Computed values

[r²SCAN] GdCuGe (P63/mmc): formation energy = -0.7 eV per atom
[r2SCAN+U] orthorhombic BiCuNiO4 (No. 74): g(EF) = 0.081 per eV per atom
[r²SCAN] monoclinic Ni4Ge3Si (No. 6): Bader volume averaged over Ni sites = 11.9 Å^3, Bader volume averaged over Ge sites = 14.4 Å^3, Bader volume averaged over Si sites = 12.6 Å^3
[r²SCAN] rhombohedral Ti2Fe3Ge (No. 166): atomic volume = 13 Å³ per atom
[r²SCAN] cubic ScPdZn2 (No. 225): imaginary part of the interband dielectric function at 3 eV = 7.2, imaginary part of the interband dielectric function at 5 eV = 9.9
[r2SCAN+U] CuNi3O6 (Cmmm): small-sphere absorption in water over the 400–700 nm range = 17 μm²/μm³, small-sphere absorption in water over the 700–1350 nm range = 7.4 μm²/μm³
[r²SCAN] YScZn (Pnma): atomic volume = 23 Å³ per atom
[r²SCAN] Co3Rh3Pt2 (Pmmm): ωp = 5.46 eV, rms band velocity at the Fermi level = 4.21 ×10⁵ m/s, resistivity–mean free path product (ρλ) = 7.80 ×10⁻¹⁶ Ω m², ωp,min = 5.04 eV, Drude plasma energy (maximum over directions) = 5.89 eV, ρλ product along the best axis = 6.93 ×10⁻¹⁶ Ω m²